Formula	Space group	System	Method	Computed band gap E$_g$ [eV]
La$_4$AsTe$_3$	Cmmm, no. 65	-	PBEsol	0.00
TiNbPd$_8$	P4/m, no. 83	at 6 GPa	HISS	0.00